DFT results

Compound & Space group & System & Method & Result \\
\hline
Pd3 S2 Sb2 & I2$_{1}$3 & point defect Sb$_{\mathrm{S}}^{0}$, simulation box of 28 atoms & MN12-SX & density of states within about 0.4 eV of the Fermi energy 0.249 states/eV per atom \\
Cu1 Mo1 Pt2 & P4/mmm & - & r2SCAN+SOC & density of states within about 0.4 eV of the Fermi energy 0.559 states/eV per atom \\
Nb14MoIn & P4/mmm & - & r2SCAN-L & density of states within about 0.4 eV of the Fermi energy 1.104 states/eV per atom \\
Cu1 Ir2 Ta1 & I4/mmm & - & BLYP & density of states within about 0.4 eV of the Fermi energy 0.545 states/eV per atom \\
Al3 Au2 Y1 & P6/mmm & - & DFT (r2SCAN) & density of states within about 0.4 eV of the Fermi energy 0.263 states/eV per atom \\
Ge1 Si5 Sn6 & Pm & - & DFT (PBEsol) & density of states within about 0.4 eV of the Fermi energy 0.096 states/eV per atom \\
Ba3 Nb2 O9 Sc1 & P$\bar{3}$m1 & - & AM05 & density of states within about 0.4 eV of the Fermi energy 0.206 states/eV per atom \\
Cu9 Zn2 Zr1 & C2/m & - & vdW-DF3-opt1 & density of states within about 0.4 eV of the Fermi energy 0.484 states/eV per atom \\
Cr1 Fe3 Ta4 & P4/mmm & point defect C$_{\mathrm{i}}^{0}$, simulation box of 32 atoms & MS1 & density of states within about 0.4 eV of the Fermi energy 0.705 states/eV per atom; DOS spin polarization near E$_{F}$ 34.05 %; net spin magnetization integrated over the cell 9.819 Bohr magnetons; largest atomic spin magnetic moment 1.555 Bohr magnetons \\
Cu4 Mg1 Y1 & F$\bar{4}$3m & - & r2SCAN+SOC & density of states within about 0.4 eV of the Fermi energy 0.430 states/eV per atom \\
Al3 Ga1 N3 P1 & Cm & point defect Mg$_{\mathrm{Al}}$ (site 4 of 6), 1 of 18 replaced & MS-B86bl & density of states within about 0.4 eV of the Fermi energy 0.049 states/eV per atom \\
N5 O2 Zr5 & C2/m & point defect C$_{\mathrm{i}}^{0}$, simulation box of 36 atoms & DFT (PBEsol) & density of states within about 0.4 eV of the Fermi energy 0.093 states/eV per atom \\
Ni2Se3S & C2/m & - & MS0 & density of states within about 0.4 eV of the Fermi energy 0.415 states/eV per atom \\
As1 Sb5 Y6 & C2/m & - & hybrid DFT (HSE06) & density of states within about 0.4 eV of the Fermi energy 0.089 states/eV per atom \\
ZrCu2Sn & P63/mmc & Ta substituting for Zr, 1 in 8 & DFT (PBEsol) & density of states within about 0.4 eV of the Fermi energy 0.392 states/eV per atom \\
Ba1 Ca3 Pd1 & Pm$\bar{3}$m & point defect Va$_{\mathrm{Ba}}^{0}$, simulation box of 40 atoms & r2SCAN+SOC & density of states within about 0.4 eV of the Fermi energy 0.850 states/eV per atom \\
Cu4 Pd1 Ta1 & F$\bar{4}$3m & point defect Pt$_{\mathrm{Pd}}$, 1 of 4 replaced & r2SCAN+SOC & density of states within about 0.4 eV of the Fermi energy 0.439 states/eV per atom \\
La1 Ni1 Sc2 & P4/mmm & point defect Mn$_{\mathrm{Ni}}$, 1 of 8 replaced & r2SCAN+rVV10 & density of states within about 0.4 eV of the Fermi energy 1.052 states/eV per atom \\
Nb1 Pt1 Si1 & Pnma & point defect Hf$_{\mathrm{Nb}}$, 1 of 8 replaced & DFT (r2SCAN) & density of states within about 0.4 eV of the Fermi energy 0.506 states/eV per atom \\
Ag2 Al1 Cu1 Sc4 & R$\bar{3}$m & point defect Au$_{\mathrm{Ag}}$, 1 of 8 replaced & hybrid DFT (HSE06) & density of states within about 0.4 eV of the Fermi energy 0.540 states/eV per atom \\
Sr2MgZn & Fm-3m & - & r2SCAN+D3(BJ) & density of states within about 0.4 eV of the Fermi energy 0.761 states/eV per atom \\
Pt2 Sr1 Zn3 & P6/mmm & point defect Zr$_{\mathrm{Sr}}$, 1 of 6 replaced & HSE12 & density of states within about 0.4 eV of the Fermi energy 0.296 states/eV per atom \\
Mo5 Ta1 W2 & P4$_{2}$/mmc & - & DFT (r2SCAN) & density of states within about 0.4 eV of the Fermi energy 0.455 states/eV per atom \\
Ge1 In2 Mg3 Pd2 Ru1 & Amm2 & - & rSCAN & density of states within about 0.4 eV of the Fermi energy 0.366 states/eV per atom \\